HSE03 run on orthorhombic V4SO7 in #44, dopants on nearby sites finished: density of states within about 0.4 eV of the Fermi energy = 0.127 states/eV per atom, spin polarization around the Fermi energy = 96.71 %, total spin magnetic moment of the cell = 6 μB, maximum atom-resolved spin moment = 1.492 μB
PBEsol run on trigonal Rb2KRhCl6 (10-10) surface in #164, film 12.1 angstroms in thickness finished: VBM depth below vacuum = 5.1 eV
PBEsol run on orthorhombic La3InGe (110) surface in #69, film 8.7 angstroms in thickness finished: work function = 3.1 eV
HSE12s run on trigonal Ta10Ga6C in #162 finished: density of states within about 0.4 eV of the Fermi energy = 0.384 states/eV per atom